Task: estimate the r2SCAN-D4/SMD//B3LYP-D4 result for the H<sub>2</sub>O<sub>2</sub>-induced oxidation in water of the Al–As linkage in an Al(OH)<sub>2</sub>(H<sub>2</sub>O)–AsH<sub>2</sub> cluster representing AlAs (with 3 extra water molecules treated explicitly, 1 mol L⁻¹ etchant, oxidation via a multistep mechanism) (remark: this method missed its lab check; the metal has fewer neighbors than in many solids, so may react far more easily than its film; the metal may hold too few waters; ωB97M-V's barriers on metals are below measured ones).
Answer: Gibbs free energy barrier at 25 °C (largest rise from the reactants or any preceding minimum) 21.9 kJ/mol and log10 of the Eyring rate constant per bond (s⁻¹) at 25 °C and 1 M etchant 9.0

Q: What does r2SCAN-D4/SMD//B3LYP-D4 give for aqueous silicon–hydrogen bond oxidation in the Si(SiH<sub>3</sub>)<sub>3</sub>–H cluster model of Si with H<sub>2</sub>O<sub>2</sub> as the oxidizer (with 2 extra water molecules treated explicitly, 1 mol L⁻¹ etchant, oxidation via a multistep mechanism) (remark: this method missed its lab check)?
A: The Gibbs free energy barrier at 25 °C (largest rise from the reactants or any preceding minimum) is 118.7 kJ/mol and the log10 of the Eyring rate constant per bond (s⁻¹) at 25 °C and 1 M etchant is -8.0.